First-principles data

Q: What does r²SCAN give for Zn2InAlO5 (space group No. 194) (under biaxial strain of +2% in the (0001) plane)?
A: The strain energy Es is 7.789 meV/atom and the average in-plane stress (σxx + σyy)/2 (tensile > 0) is 5.328 GPa.

Q: What does MACE-MPA-0 (machine-learned potential) give for AuAg8In2Sb (space group No. 38) (+1.6% biaxial strain parallel to (001), zero out-of-plane strain)?
A: The strain energy Es is 4.485 meV/atom and the average in-plane stress (σxx + σyy)/2 (tensile > 0) is 2.187 GPa.

Q: What does MACE-MPA-0 (machine-learned potential) give for B4N3As (space group No. 25) (+1% biaxial strain parallel to (100), zero out-of-plane strain)?
A: The strain energy Es is 3.391 meV/atom and the average in-plane stress (σxx + σyy)/2 (tensile > 0) is 6.900 GPa.

Task: estimate the PBE+D3(BJ) result for Sb2Se2Te (space group No. 160) (under biaxial strain of +1% in the (0001) plane).
Answer: strain energy Es 1.405 meV/atom and average in-plane stress (σxx + σyy)/2 (tensile > 0) 0.821 GPa